Simulation summary

| compound | space group | system | method | remark | result |
|---|---|---|---|---|---|
| β-Ga2O3 | - | Zr_Ga–Li_Ga, charge 0, spin 1/2, on the Ga site with 4 O at a mean 1.84 Å and the Ga site with 6 O at a mean 2.00 Å, about C1 symmetry, nucleus: Ga with 4 O at 1.83 to 1.86 Å, 3.29 Å from the atom with the most spin | PBEsol on HSE06 geometries | - | C_Q(⁶⁹Ga) 16.7 MHz; integrated spin magnetization in the atom's Voronoi volume -0.001 electrons |
| Ga1 N1 | - | Ca_Ga–As_N, charge 0, spin 1/2, about C3v symmetry, nucleus: Ga with 4 N at 1.94 to 1.95 Å, 4.52 Å from the atom with the most spin, mean of 6 alike | DD-PBE0 on HSE06 geometries | - | C_Q(⁶⁹Ga) 3.34 MHz; integrated spin magnetization in the atom's Voronoi volume 0.002 electrons |
| 4H-SiC | P63mc | Ga on Si's site next to interstitial F, 4H polytype, charge -1, spin 1/2, on the hexagonal site of Si, about C1 symmetry, nucleus: Ga with 3 C at 1.93 to 2.00 Å and 1 F at 1.95 Å, part of the defect, 2.51 Å from the atom with the most spin | PBEsol on HSE06 geometries | this charge is never the stable one | C_Q(⁶⁹Ga) 80.3 MHz; integrated spin magnetization in the atom's Voronoi volume 0.044 electrons |
| sapphire (Al2O3) | - | Ga_Al–C_Al, charge +3, spin 1, about C1 symmetry, nucleus: Ga with 5 O at 1.84 to 2.11 Å, part of the defect, 3.36 Å from the atom with the most spin | HSE06 | - | C_Q(⁶⁹Ga) 28.0 MHz; EFG asymmetry (V_xx − V_yy)/V_zz 0.50; integrated spin magnetization in the atom's Voronoi volume 0.000 electrons |